First-principles data

DFT (PBEsol) predicts that trigonal GaInPSb in P3m1, no. 156 has a cell volume per atom of 26.9 Å^3/atom.

DFT (PBEsol) gives orthorhombic TaSc<sub>3</sub>O<sub>7</sub> in C222<sub>1</sub>, no. 20 a cell volume per atom of 11.6 Å^3/atom.